Calculated properties

Q: What does ωB97M-V/C-PCM//B3LYP-D4 give for the aqueous oxidation of the Si-H bond of SiH2(NH2)-H (a cluster model of hydrogen-rich nitride or polysilazane) by peracetic acid (3 further explicit waters, etchant at 1 mol/L, multistep oxidation) (remark: this method missed its lab check)?
A: The G_rel of the reactant complex (RC) at 25 °C, with the infinitely separated reactants set to zero is 28.5 kJ/mol, the ΔG_IM relative to the sum of the isolated reactants (adduct intermediate, T = 25 °C) is -19.8 kJ/mol, the Gibbs free energy of TS2 (H–O bond formation, Si–H and O–O bond cleavage) relative to the separated reactants at 25 °C is 51.1 kJ/mol and the ΔG of the product complex vs. separated reactants (25 °C) is -452.8 kJ/mol.

Task: estimate the RPBE on r2SCAN geometries result for interstitial Zr in amorphous Ti42Si8N50 (relaxed from the largest voids, mean over sites) (remark: not checked against measurements; a learned potential made the glass).
Answer: heat of solution relative to bulk Zr -1.29 eV

Task: estimate the DFT (r2SCAN) result for interstitial fluorine diffusion in molybdenum phosphide [P-6m2, #187] (at the highest saddle for diffusion in three dimensions, F next to 1 P and 1 Mo).
Answer: energy ħω of the lower of the two F modes transverse to the diffusion path (frozen lattice) 41 meV and higher vibrational energy ħω of F perpendicular to the migration path (host atoms fixed) 67 meV

Q: What does r2SCAN+rVV10 on rev-vdW-DF2 geometries give for an ordered monolayer of the phosphonic acid C11H23O3P (R-PO(OH)2 → RPO3H* + ½ H2, R = undec-10-enyl) on bare W(110) (3.54 molecules per nm², 1 per cell) (remark: not checked against measurements)?
A: The average reaction energy per adsorbate (uncoated surface and gas as reference, negative = favourable) is -3.71 eV and the surface work function prior to functionalisation is 5.02 eV.

Q: What does DFT (r2SCAN) give for Mg on Ga's site with added H near the interface of amorphous HfO2 on amorphous InGaZnO4 (3.1 Å into the amorphous InGaZnO4 from interface 1) (remark: one site in one model; its depth differs with its charge; this method missed its lab check)?
A: The O-H bond length, charge state +2 is 0.978 Å, the harmonic O-H stretching-mode wavenumber (q = +2) is 3486 cm^-1, the fundamental O-H stretch frequency (anharmonic), charge state +2 is 3241 cm^-1, the harmonic O–D stretching frequency, charge state +2 is 2538 cm^-1 and the anharmonic ν(O-D), q = +2 is 2409 cm^-1.

Task: estimate the LAK on r2SCAN geometries result for an O atom (bonded to 2 In, 1 Ga and 1 Zn; 3.60 Å from the defect) at an O vacancy (charge +2; the missing O was bonded to 1 In and 2 Ga; nearest metals Ga at 2.1 Å, Ga at 2.2 Å, In at 2.8 Å, In at 3.4 Å and In at 3.5 Å) in amorphous oxide with a metal composition of In:Ga:Zn = 3:1:1 (remark: such values missed their lab check; a learned potential made the glass).
Answer: C_Q(¹⁷O) 3.49 MHz

Task: estimate the HSE06 on r2SCAN geometries result for a Zn atom (bonded to 3 O and 1 H; to 4 O without the defect; 1.84 Å from the defect) at an O vacancy with one H 2.4 Å away (charge -1; as H on metal; the missing O was bonded to 4 Zn; the metals nearest to the vacant site are Zn at 1.6 Å, Zn at 1.6 Å, Zn at 1.8 Å, Zn at 2.3 Å and Zn at 3.2 Å) in amorphous Ga-Zn-O with Ga:Zn = 1:5 (remark: such values missed their lab check; a learned potential made the glass; the structure isn't a minimum in HSE06; it may ionize in a larger cell; metals trap two of the electrons, and in HSE06 such forms are almost never as stable as charge +1).
Answer: electric quadrupole interaction constant C_Q(⁶⁷Zn) -17.6 MHz

Task: estimate the r2SCAN with semicore states result for an O atom (bonded to 1 Ga and 2 Zn at 1.82 to 1.97 Å) in amorphous In-Ga-Zn oxide (In:Ga:Zn = 1:3:6) (defect-free, quenched sample 6) (remark: such values missed their lab check; a learned potential made the glass; the sign means little, as η is near 1).
Answer: C_Q(¹⁷O) -4.60 MHz

Task: estimate the HSE06 on r2SCAN geometries result for an O atom (bonded to 3 Ga; 3.86 Å from the defect) at an O vacancy holding one H (charge +1; as H on metal; the missing O was bonded to 3 Ga; nearest metals Ga at 1.9 Å, Ga at 2.0 Å, Ga at 2.4 Å, Ga at 2.8 Å and Ga at 3.6 Å) in amorphous Ga2O3 (a-Ga2O3) (remark: such values missed their lab check; a learned potential made the glass).
Answer: C_Q(¹⁷O) 6.15 MHz

Q: What does HISS give for C_O with added H near the a-Al2O3/a-InGa3Zn2O8 interface (1.0 Å into the amorphous InGa3Zn2O8 from interface 1) (remark: one site in one model; the glass itself may hold the carrier; the passivant doesn't stay bonded at the defect; includes a wider rearrangement of the stack; an unsure charge correction; its depth differs with its charge; the same calculation in HSE06 missed its lab check)?
A: The +7/-1 CTL referenced to the VBM of amorphous InGa3Zn2O8 is 3.49 eV.

Q: What does optB88-vdW on rev-vdW-DF2 geometries give for an ordered monolayer of the amine C12H27N (R-NH2 → RNH2*, R = dodecyl) on clean Ta(110) single-crystal surface (5.21 molecules per nm², 2 per cell) (remark: not checked against measurements)?
A: The average reaction energy per adsorbate (uncoated surface and gas as reference, negative = favourable) is -2.27 eV.

Q: What does harmonic transition-state theory on RPBE//rev-vdW-DF2 give for the reaction Al(CH3)3* → Al(CH3)2* + CH3* on Al-terminated RuAl(100) precovered with 2.5 Me-amd per nm² (1.61 nm² cell, Me-amd: N,N'-dimethylacetamidinate) (remark: the layer rearranges into a higher form than its reference, and a lower one may exist)?
A: The log10 of the reverse rate constant in s⁻¹ at 300 °C, per site at unit coverages is 5.9.

Q: What does DD-r2SCAN + one-dimensional multiphonon theory with HSE06 coupling give for a chromium dopant on a tin site in rutile tin dioxide [P42/mnm, #136] (net spin 1 μB at charge +1 and 2 μB at charge 0) (remark: the spin is unsure; other routes probably dominate; such values missed their lab check badly, and real capture can be far faster)?
A: The direct non-radiative multiphonon capture cross-section for holes at 300 K, defect initially in charge state 0 is 4.7e-18 cm².

Q: What does hybrid DFT (HSE06) give for Cl on C's site next to vanadium (V, which isn't a vacancy) on Si's site in 4H-SiC [P63mc] (4H polytype, charge +3, spin 1/2, on the quasi-cubic site of C and the quasi-cubic site of Si, about Cs symmetry, nucleus: C with 4 Si at 1.85 to 1.89 Å, 3.96 Å from the atom with the most spin, mean of 2 alike)?
A: The carbon-13 contact hyperfine coupling is 7.13 MHz, the ¹³C anisotropic hyperfine parameter b (A∥ = a + 2b) is 1.08 MHz, the Voronoi spin population of the atom is 0.009 electrons, the N_s↑ − N_s↓ in the atom's PAW sphere is 0.001 electrons and the spin-up minus spin-down p occupation in the atom's PAW sphere is 0.004 electrons.

Q: What does r2SCAN on HSE06 geometries give for F on N's site next to Zn on Ga's site in wurtzite GaN [P63mc] (charge 0, spin 1/2, about C1 symmetry, nucleus: Zn with 3 N at 1.96 to 1.98 Å and 1 F at 2.20 Å, part of the defect, 3.43 Å from the atom with the most spin) (remark: this charge is never the stable one; the isotropic part lacks core polarization)?
A: The ⁶⁷Zn isotropic hyperfine interaction A_iso is 2.62 MHz and the b(⁶⁷Zn) (hyperfine convention A∥ = a + 2b) is 1.24 MHz.

Q: What does PBEsol ΔSCF on r2SCAN+rVV10 geometries give for a C atom (in C9H21O3Ti; bonded to H, O and 2 C; one of 3 alike) of the adsorbed product of the step O-H* + Ti(OiPr)4 → O-Ti(OiPr)3* + iPrOH on hydroxylated monoclinic HfO2(001) surface (7.6 bridging OH/nm²) (coverage 0.95 per nm²) (remark: not checked against measurements; the product may have lower forms)?
A: The core-level C 1s binding-energy shift (relative to C bonded to H, O and 2 C in gaseous Ti(OiPr)4) is -0.36 eV.